DFT-r2SCAN predicts that the Be–vacancy pair moving on the Al sublattice in θ-Al2O3 (path: the lowest for long-range travel along one line, charge -4) (remark: the pair may not be bound; a rival form or path lies close; it may have changed its form; not checked against measurements) has a migration barrier at -2% biaxial strain in the (001) plane of 2.670 eV.